crystal & symmetry & case & method & remark & result \\
\hline
TiSi (titanium monosilicide) & Pnma & substitutional cobalt impurity at the silicon site & optB86b-vdW on r2SCAN geometries & not checked against measurements & solution energy (against bulk Co and bulk Si) 1.09 eV \\
LiF(100) surface & - & ligand transfer F* + Sn(CH3)4 → CH3* + SnF(CH3)3, which hands CH3 to a top Li atom (originally bonded to 5 F), 1.18 nm^2 surface supercell & r2SCAN+rVV10 & this method missed its lab check on barriers; a lower path may exist & activation barrier (from the adsorbed state) 2.70 eV; transition-state energy (relative to the separated reactants) 2.32 eV; reverse barrier (from the adsorbed products) 0.36 eV; overall barrier (largest rise from any state to a later one, desorption included) 2.84 eV \\
MgZn$_7$Se$_8$ & F$\bar{4}$3m & substitutional gold impurity at the magnesium site, alloy with ordered site occupancies & r2SCAN & - & Bader charge of the Au atom (defect charge +1) 0.14 e; Bader charge of the Au atom (defect charge -1) -0.01 e \\
amorphous In-Ga mixed oxide with a molar In-to-Ga ratio of 1:1 & - & O atom (neighbours In at 2.01 Å (which has 5 O), In at 2.04 Å (5 O), In at 2.22 Å (6 O)), quenched, defect-free, sample ID 7, 1 eV broadening applied, energy calibrant: measured ZnO peak & LAK with a full core hole on r2SCAN geometries & such values missed their lab check; a learned potential made the glass & onset of the O K-edge absorption (where the cross-section reaches 0.25 Mb) 530.77 eV; centroid of the O K-edge absorption (over 528 to 548 eV) 538.52 eV; peak energy of the O K-edge absorption (1st of 3 peaks) 532.4 eV; peak energy of the O K-edge absorption (2nd of 3 peaks) 538.6 eV; peak energy of the O K-edge absorption (3rd of 3 peaks) 544.5 eV \\
non-crystalline In–Ga–Zn oxide with [In]:[Ga]:[Zn] = 1:3:6 & - & In atom (neighbours O at 2.05, 2.07, 2.13, 2.16 and 2.17 Å; nearest metal Ga at 3.07 Å), defect-free, melt-quenched sample 8 & r2SCAN ΔSCF & not checked against measurements; a learned potential made the glass & core-level In 3d binding-energy shift (relative to its element's mean in the defect-free film) -0.29 eV \\
Pt(111)-(2×2) with 0.25 ML of O in fcc sites & - & C atom (in C9H9O3Ru; bonded to 2 H, C and Ru; C-C 1.43 Å, C-Ru 2.18 Å) of the adsorbed product of the step Ru(dmbd)(CO)3 → C9H9O3Ru* + H* (Ru(dmbd)(CO)3 dissociates at a C-H bond of one of the diene's methyls; dmbd = 2,3-dimethylbutadiene), surface concentration Γ = 0.94 nm⁻² & PBEsol ΔSCF on r2SCAN+rVV10 geometries & not checked against measurements; the program warned about the relaxation's electronic state; the product may have lower forms & core-level C 1s binding-energy shift (relative to C bonded to 2 H, C and Ru in gaseous Ru(dmbd)(CO)3, after adding the adsorbate-free surface's work function) -0.21 eV \\
CHCHCHCHC adsorbate on Al/Cu-terminated η2-CuAl(001) slab (axes b < c < a) & - & - & rev-vdW-DF2 & this method missed its lab check & formation energy (against CH4(g) and H2(g)) 6.17 eV \\
hexagonal lanthana & P$\bar{3}$m1 & substitutional vanadium impurity at the lanthanum site, charge 0, spin 1, about C3v symmetry, nucleus: O with 1 V at 1.91 Å and 3 La at 2.51 to 2.57 Å, 1.91 Å from the atom with the most spin, mean of 3 alike & r2SCAN on HSE06 geometries & in a test radical the isotropic part was over 25% off the all-electron value & isotropic ¹⁷O hyperfine coupling a 1.30 MHz; axial ¹⁷O hyperfine coupling b (A∥ = a + 2b) -3.52 MHz \\
zinc-blende gallium(III) phosphide & - & gallium-site vacancy, total spin moment of 1 μB in the -2 charge state and 0 μB in the -3 charge state & DD-r2SCAN & such values missed their lab check & vertical emission energy if radiative (electron capture at charge -2) 0.87 eV; vertical photoionization energy (electron release from charge -3) 1.38 eV; vertical emission energy if radiative (hole capture at charge -3) 0.98 eV; vertical photoionization energy (hole release from charge -2) 1.49 eV \\
Pca2₁ ZrO$_2$ with 6.25% In on cation sites, compensated by vacancies on 1.56% of O sites & - & film orientation (111), biaxial strain -2%, one Zr$_{30}$In$_2$O$_{63}$ SQS, switching path: uniform, via Pbcm, oxygen through the cation planes & r2SCAN & the same calculation in r2SCAN+rVV10 missed its lab check; real films switch at far lower fields & intrinsic coercive field from the path's steepest slope (forward) 17.5 MV/cm; intrinsic coercive field from the path's steepest slope (backward) 14.1 MV/cm \\
hydroxylated monoclinic ZrO2(001), with 7.5 bridging OH per nm² & - & band of the O-H stretch of hydrogen-bonded OH bonded to two Zr (the higher in wavenumber of 2 such; 2 modes per cell) at the reacting site after the step O-H* + SiMe3(NMe2) → O-SiMe3* + HNMe2, 1.1 nm² cell & r2SCAN+rVV10 & such values missed their lab check in r2SCAN+rVV10; the product may have lower forms & harmonic wavenumber of the band's lowest mode 3420 cm-1; harmonic wavenumber of the band's highest mode 3451 cm-1 \\
2H-aluminum nitride & - & substitutional hafnium impurity at the aluminum site, total spin moment of 0 μB in the +1 charge state and 1 μB in the 0 charge state & HSE06 + one-dimensional multiphonon theory & the carrier changes its orbital on the way; from an extrapolated curve; such values missed their lab check badly, and real capture can be far faster & direct multiphonon capture cross-section at 300 K (electron capture at charge +1) 6.2e-14 cm²; direct multiphonon capture cross-section at 150 K (electron capture at charge +1) 1.4e-13 cm²; direct multiphonon capture cross-section at 450 K (electron capture at charge +1) 3.7e-14 cm²; direct multiphonon capture coefficient at 300 K (electron capture at charge +1) 1.3e-06 cm³/s; activation energy of the capture cross-section near 300 K (electron capture at charge +1) -0.03 eV \\
4H-silicon carbide & P6$_3$mc & substitutional aluminum impurity at the silicon site next to a substitutional boron impurity at the carbon site, ground-state configuration in each charge state & HSE06 & not checked against measurements & relaxation volume (charge +4, Fermi level at the valence band top) 0.4 Å³; relaxation volume (charge +4, Fermi level at the conduction band bottom) 1.9 Å³; slope of the formation energy with tensile biaxial strain in the (001) plane (charge +4, Fermi level at the valence band top) -137 meV/%; slope of the formation energy with tensile strain under uniaxial stress along [100] (charge +4, Fermi level at the valence band top) -54 meV/% \\
MoO2F2(g) + (CH3)2NNH2(g) → MoO2(CH3N(CH3)NH)F(g) + HF(g) & - & - & CCSD(T)//ωB97X-D3(BJ) & the same calculation in ωB97M-V missed its lab check on activation energies; the saddle lies below the separated products; its basis overbinds saddles with such heavy atoms, so the barrier is probably too low & activation enthalpy at 298 K (from separated reactants, singlet path) -14.5 kJ/mol \\
InAlP$_2$(P-4m2):O_P 3.12%, 6.8×10²⁰ cm⁻³ & - & ordered alloy, periodically repeated neutral dopants, lattice constants fixed at the undoped r2SCAN values, no SOC & LAK on r2SCAN geometries & not checked against measurements & magnetic moment per dopant 1 μB; magnetic moment on O 0.09 μB; magnetic moment on O's neighbors 0.27 μB \\
c-boron phosphide & - & substitutional platinum impurity at the boron site, chemical potentials referenced to the elemental phases & r2SCAN with HSE06 band edges & not checked against measurements & formation energy with Fermi level in mid gap 3.56 eV; most stable charge with Fermi level in mid gap 0.00 e \\
the sublimation Hf2(thd)2(OiPr)6(s) → Hf2(thd)2(OiPr)6(g) & - & molecular crystal, space group P-1, 1 formula unit per primitive cell, an ordered model of a disordered crystal & rev-vdW-DF2 & this method missed its lab check on differences between like compounds & change in zero-point energy on sublimation -2.3 kJ/mol \\
adlayer of acac on Al/Cu-terminated θ-CuAl2(101) & - & 1.88 nm² cell, acac: acetylacetonate & optB88-vdW//rev-vdW-DF2 & not checked against measurements; at best metastable in rev-vdW-DF2; lies above a mixture of thinner and denser layers in rev-vdW-DF2 & mean formation energy per adsorbate (2.7 per nm², against CH4(g), H2O(g) and H2(g)) 3.29 eV \\
amorphous Ga-Zn mixed oxide with a molar Ga-to-Zn ratio of 5:1 & - & interstitial H (charge +1) & r2SCAN & not checked against measurements; a learned potential made the glass; with the core hole its sign may differ; some sites include a lasting rearrangement of the glass & scatter (1σ) of the initial-state O 1s binding-energy shift (among 33 sites, each averaged over the O other than a hydroxyl's within 4 Å of the defect, relative to the same atoms without it) 0.10 eV \\
H adsorbed at the Ni termination of δ-Ni$_2$Si(100) (b < a < c axis convention) in the presence of 2.9 pre-adsorbed CH$_2$CHCH$_2$ per nm² & - & cell cross-section 1.05 nm^2 & optB88-vdW//rev-vdW-DF2 & the same calculation in rev-vdW-DF2 missed its lab check on clean surfaces & formation energy (against H2(g)) -0.24 eV; change in adsorption energy from the clean surface (positive if weaker) -0.02 eV \\
alpha-quartz SiO2 & P3221 & Ge on Si's site next to interstitial Na, charge 0, spin 1/2, about C1 symmetry, nucleus: Na with 6 O at 2.19 to 2.41 Å, part of the defect, 2.76 Å from the atom with the most spin & HSE06 & this charge is never the stable one & quadrupole coupling eQVzz/h of ²³Na -3.86 MHz; field-gradient asymmetry η 0.43; net spin on the atom (in its Voronoi cell) 0.001 electrons \\
amorphous Ga-Zn mixed oxide with a molar Ga-to-Zn ratio of 1:1 & - & O atom (of a hydroxyl; neighbours Ga at 1.87 Å (which has 4 O), Zn at 2.10 Å (4 O); H at 0.961 Å; 0.96 Å from the defect) at interstitial H (charge -1; as a hydroxyl; nearest metals Ga at 2.4 Å, Ga at 2.6 Å, Zn at 2.7 Å, Ga at 2.8 Å and Ga at 2.8 Å) & r2SCAN ΔSCF & a learned potential made the glass; metals trap two of the electrons; without the cell's charged background, about 0.2 eV higher per unit of positive charge & core-level O 1s binding-energy shift (relative to its element's mean in the defect-free film) 1.40 eV \\
the reaction Al(Me-amd)Cl* → AlCl* + Me-amd* on Al-terminated Ni2Al3(10-11) & - & Me-amd: N,N'-dimethylacetamidinate & r2SCAN+rVV10//rev-vdW-DF2 & the same calculation in rev-vdW-DF2 missed its lab check & activation barrier from the adsorbed reactant 0.87 eV \\
Sc,V-codoped polar orthorhombic Hf$_{0.5}$Zr$_{0.5}$O$_2$ (Pca2₁) with 9.38% Sc and 9.38% V on the cation sites & - & fully relaxed, one Hf$_{13}$Zr$_{13}$Sc$_3$V$_3$O$_{64}$ special quasirandom structure (SQS), single-domain, x_1 along the long axis and x_3 along P, with P referenced to fluorite & LDA & not checked against measurements & elastic constant C11 302 GPa; elastic constant C22 343 GPa; elastic constant C33 338 GPa; elastic constant C23 109 GPa; elastic constant C13 80 GPa; elastic constant C12 103 GPa \\